Computed values

At the HSE06 level, Al2CaPtZn (I4mm) shows a calculated band-gap energy of 0.0 eV. At the r2SCAN level, AuCaLaPd (Amm2) shows an EPC constant λ of 0.360 and an average distance an electron travels between collisions at 300 K of 6.368 nm. At the M06-HF level, CInNSi (P3m1) shows a calculated band-gap energy of 8.5 eV. According to LDA, AlB3N4 (Pm) (-1% [001] uniaxial strain) has a calculated band-gap energy of 2.7 eV. At the N12 level, Co5Ga (Cmmm) shows a mean atomic volume of 11 Å^3/atom. According to bond-order (force field), ordered Cd0.5Zn0.5Te (R3m) has a mean atomic volume of 31 Å^3/atom. According to PET-MAD-S 1.6 (machine-learned potential), AlMo5NbPt (Pmm2) has a lowest q = 0 optical phonon frequency ν_opt (minus sign if imaginary) of 116.2 cm^-1. At the DD-RSH-CAM level, magnesium carbodiimide (Pnma) (under 1.5 GPa) shows a calculated E_g (direct) of 7.202 eV. At the r2SCAN level, paramontroseite vanadium(IV) oxide shows a density of states within about 0.4 eV of the Fermi energy of 0.415 states/eV per atom, a spin polarisation near the Fermi level of 99.93 % and a maximum site-projected spin moment of 0.920 Bohr magnetons. At the PET-OMat-S (machine-learned potential) level, Ba2Sr3LaCa6 (I4mm) shows a G_H of 7.69 GPa, a Young's modulus (Voigt–Reuss–Hill average) of 19.42 GPa, a highest phonon frequency at q = 0 for the cell used in the calculation of 137.8 cm^-1, a Hill-averaged Poisson ratio of 0.263, a longitudinal sound velocity v_l (polycrystalline) of 3.001 km/s and a polycrystalline shear wave velocity of 1.703 km/s. According to r2SCAN, CdZn3S2Se2 (Amm2) (on the lattice of MgZn3S2Se2) has a mean nearest-neighbour (NN) spacing of 2.384 Å and a mean distance d_avg of the 4 nearest atoms from the Cd site of 2.530 Å. According to PBEsol+U, LiBaSrCuO4 (Pmmm) has a mean atomic volume of 14 Å^3/atom.